At the r2SCAN+rVV10 level, the (100) surface of Ba5Bi3O11 in Amm2 (remark: perhaps lowered by a distortion) shows an E_surf of 0.6 J/m2. According to G0W0@r2SCAN (with r2SCAN's spin-orbit coupling added), Zn2CdMgS4 in #121 has a calculated spin-orbit-corrected G0W0 minimum direct gap of 3.70 eV and a calculated minimum direct gap minus fundamental gap from G0W0 with spin-orbit coupling of 0.00 eV. At the r2SCAN, of the electrons alone, at long wavelengths level, Ba2Ta2O7 in Cmcm shows an optical birefringence of 0.117 and an index of refraction of 2.078. Measurements on BaTi2O5 (C2) find a density of 5.2 g/cm³ (monoclinic, single crystal). According to r2SCAN+rVV10, barium dititanate in #5 has a ρ of 5.15 g/cm3, a formation energy with respect to competing phases of 6 meV per atom and a cohesive energy of 6.74 eV atom⁻¹. At the G0W0@r2SCAN (with r2SCAN's spin-orbit coupling added) level, cubic BaZrO3 in Pm-3m shows a calculated spin-orbit-corrected G0W0 minimum direct gap of 5.40 eV and a calculated minimum direct gap minus fundamental gap from G0W0 with spin-orbit coupling of 0.28 eV. According to r2SCAN+rVV10, In3Se2 in #166 has a V/N of 26 A^3/atom. At the perturbation theory (r2SCAN) level, SrP2 in #14 shows an ε_inf specified in the AMSET settings of 8.5. At the r2SCAN, Reuss's bound at 300 K level, Sc3GaC in Pm-3m shows a bulk modulus in the Reuss approximation at T = 300 K from the r2SCAN meta-GGA of 103.9 GPa.